According to r2SCAN with semicore states, an O atom (bonded to 2 Ga and 1 Zn at 1.83 to 1.95 Å) (the highest in coupling of 4 such) in amorphous Ga-Zn oxide (Ga:Zn = 2:1) (defect-free, quenched sample 6) (remark: such values missed their lab check; a learned potential made the glass) has a nuclear quadrupole coupling constant C_Q of ¹⁷O of 5.57 MHz.
According to HSE06 on r2SCAN geometries, an O atom (bonded to 4 In; 2.89 Å from the defect) at an O vacancy holding one H (charge -1; as H on metal; the missing O was bonded to 2 In and 2 Zn; nearest metals Zn at 1.7 Å, Zn at 2.0 Å, In at 2.3 Å, In at 2.4 Å and Ga at 3.5 Å) in amorphous indium gallium zinc oxide with an atomic ratio of In:Ga:Zn = 5:1:3 (remark: such values missed their lab check; a learned potential made the glass; it may ionize in a larger cell; metals trap two of the electrons, and in HSE06 such forms are almost never as stable as charge +1) has a nuclear quadrupole coupling constant C_Q of ¹⁷O of -3.28 MHz.
At the r²SCAN level, an O atom (bonded to 2 In, 1 Ga and 1 Zn; 2.82 Å from the defect) at an O vacancy (charge 0; the missing O was bonded to 2 In and 1 Zn; nearest metals In at 1.7 Å, In at 2.2 Å, Zn at 2.4 Å, In at 3.0 Å and In at 3.1 Å) in amorphous In-Ga-Zn oxide (In:Ga:Zn = 2:1:3) (remark: such values missed their lab check; a learned potential made the glass; the sign means little, as η is near 1) shows a nuclear quadrupole coupling constant C_Q of ¹⁷O of 2.85 MHz and an EFG asymmetry parameter η of 0.93.
At the r2SCAN with semicore states level, an O atom (bonded to 1 In, 1 Ga and 1 Zn at 1.93 to 2.10 Å) in amorphous indium gallium zinc oxide with an atomic ratio of In:Ga:Zn = 2:1:2 (defect-free, quenched sample 7) (remark: such values missed their lab check; a learned potential made the glass) shows a nuclear quadrupole coupling constant C_Q of ¹⁷O of 3.11 MHz.
At the r²SCAN level, an O atom (bonded to 2 In and 2 Zn; 3.54 Å from the defect) at an O vacancy (charge 0; the missing O was bonded to 1 In and 3 Zn; nearest metals Zn at 1.5 Å, Zn at 1.6 Å, Zn at 1.6 Å, In at 2.4 Å and Zn at 3.6 Å) in amorphous indium gallium zinc oxide with an atomic ratio of In:Ga:Zn = 1:1:4 (remark: such values missed their lab check; a learned potential made the glass; the sign means little, as η is near 1) shows a nuclear quadrupole coupling constant C_Q of ¹⁷O of 2.87 MHz and an EFG asymmetry parameter η of 0.96.
According to r²SCAN, an O atom (neighbours Ga at 1.78 Å (which has 4 O), Ga at 1.89 Å (4 O), Zn at 1.93 Å (4 O); 3.51 Å from the defect) at an O vacancy with one H 4.2 Å away (charge -1; as H on metal; the missing O was bonded to 2 In and 1 Zn; the metals nearest to the vacant site are In at 1.6 Å, In at 1.8 Å, Zn at 2.2 Å, Zn at 2.6 Å and In at 3.4 Å) in low-density amorphous InGaZnO4 (5.24 g/cm³) (remark: such values missed their lab check; a learned potential made the glass; metals trap two of the electrons, and in HSE06 such forms are almost never as stable as charge +1) has a nuclear quadrupole coupling constant C_Q of ¹⁷O of 5.18 MHz and an EFG asymmetry parameter η of 0.46.
According to r²SCAN, an O atom (bonded to 3 In; 3.09 Å from the defect) at interstitial H (charge -1; as H on metal; nearest metals In at 1.8 Å, In at 1.9 Å, Zn at 2.6 Å, In at 3.2 Å and Zn at 3.5 Å) in amorphous In-Zn oxide (In:Zn = 2:1) (remark: such values missed their lab check; a learned potential made the glass; usually not the lowest form at this charge) has a nuclear quadrupole coupling constant C_Q of ¹⁷O of 5.22 MHz and an EFG asymmetry parameter η of 0.60.
At the HSE06 on r2SCAN geometries level, an O atom (bonded to 1 Ga and 2 Zn; 2.65 Å from the defect) at interstitial H (charge -1; as H on metal; nearest metals Zn at 1.6 Å, Ga at 1.7 Å, Ga at 3.0 Å, Ga at 3.1 Å and Ga at 3.6 Å) in amorphous ternary oxide containing gallium and zinc in a mole ratio of 5 to 1 (remark: such values missed their lab check; a learned potential made the glass; usually not the lowest form at this charge; the sign means little, as η is near 1) shows a nuclear quadrupole coupling constant C_Q of ¹⁷O of 5.49 MHz.
According to r²SCAN, an O atom (bonded to 2 In and 1 Ga; 3.60 Å from the defect) at an O vacancy with one H 3.7 Å away (charge -1; as H on metal; the missing O was bonded to 1 In, 1 Ga and 2 Zn; the metals nearest to the vacant site are Zn at 1.6 Å, In at 2.0 Å, In at 2.2 Å, Zn at 2.3 Å and Ga at 3.0 Å) in amorphous In-Ga-Zn oxide (In:Ga:Zn = 4:2:3) (remark: such values missed their lab check; a learned potential made the glass; it may ionize in a larger cell; metals trap two of the electrons, and in HSE06 such forms are almost never as stable as charge +1; the sign means little, as η is near 1) has a nuclear quadrupole coupling constant C_Q of ¹⁷O of -5.14 MHz and an EFG asymmetry parameter η of 0.97.
At the r2SCAN with semicore states level, an O atom (bonded to 2 In and 1 Ga at 1.85 to 2.19 Å) in amorphous In-Ga-Zn oxide (In:Ga:Zn = 3:2:1) (defect-free, quenched sample 3) (remark: such values missed their lab check; a learned potential made the glass) shows a nuclear quadrupole coupling constant C_Q of ¹⁷O of 3.36 MHz.
According to LAK on r2SCAN geometries, an O atom (bonded to 1 In and 2 Ga; 2.96 Å from the defect) at interstitial H (charge -1; as a hydroxyl; nearest metals Ga at 2.4 Å, Ga at 2.8 Å, Zn at 2.8 Å, In at 2.9 Å and In at 3.1 Å) in amorphous indium gallium zinc oxide with an atomic ratio of In:Ga:Zn = 2:3:1 (remark: such values missed their lab check; a learned potential made the glass; it may ionize in a larger cell; metals trap two of the electrons, and in HSE06 such forms are almost never as stable as charge +1; includes a lasting rearrangement of the glass) has a nuclear quadrupole coupling constant C_Q of ¹⁷O of 5.66 MHz.
At the r²SCAN level, an O atom (bonded to 4 Zn; 3.42 Å from the defect) at interstitial H (charge +1; as a hydroxyl; nearest metals Zn at 2.3 Å, Zn at 2.4 Å, Zn at 2.5 Å, In at 2.6 Å and Zn at 2.7 Å) in amorphous ternary oxide containing indium and zinc in a mole ratio of 1 to 2 (remark: such values missed their lab check; a learned potential made the glass; includes a lasting rearrangement of the glass) shows a nuclear quadrupole coupling constant C_Q of ¹⁷O of 2.16 MHz and an EFG asymmetry parameter η of 0.50.